1. amorphous WO3 with 4.1 OH per nm² (a model of tungsten's native oxide), carrying the product of Mo(C6H6)2 → Mo(C6H6)* + C6H6, reaction Mo(C6H6)* + H2 → MoH(C6H6·H)*, simulation cell cross-section 1.46 nm²: r2SCAN+rVV10 (remark: one patch of a glass that a learned potential made; the path runs on past a lower product; the precursor's own reaction is doubtful; the reference surface relaxed to a lower form; the surface rearranged as it relaxed) final-state (FS) bond length of the new H–C bond 1.09 angstrom, final-state (FS) bond length of the new Mo–H bond 1.72 angstrom
2. (101)-oriented α-cristobalite SiO2 with single ≡Si–OH groups at a surface concentration of 4.9 nm⁻², reaction O-H* + Ru(PhEt)(Et-chd) → O-Ru(PhEt)(Et-chd·H)* (Ru(PhEt)(Et-chd) = (1-ethyl-1,4-cyclohexadiene)(ethylbenzene)ruthenium), simulation cell cross-section 1.63 nm²: r2SCAN+rVV10 final-state (FS) bond length of the new H–C bond 1.09 angstrom, final-state (FS) bond length of the new Ru–O bond 2.18 angstrom